Calculated properties

| crystal | symmetry | case | functional | remark | log10 of the O tracer diffusion coefficient (or its upper bound) at 1200 K with 2% O vacancies, from MD with a DFT-corrected potential [cm²/s] | base-10 logarithm of the partial ionic conductivity of oxygen at 1200 K with 2% of O sites unoccupied (value or upper bound) [log₁₀ of S/cm] |
|---|---|---|---|---|---|---|
| NiZnO2 | R-3m, #166 | - | PET-OMat corrected by r2SCAN+U, by classical dynamics | an upper limit | -8.45 | -2.97 |
| ZnIn2TiO6 | Pmmn | element: O, temperature: 1200, vacancies: 2 | PET-MAD corrected by r2SCAN, by classical dynamics | an upper limit | -8.56 | -3.03 |
| La3Bi5O12 | P1 | element: O, temperature: 1200, vacancies: 2 | PET-MAD corrected by r2SCAN+U, by classical dynamics | - | -6.10 | -0.79 |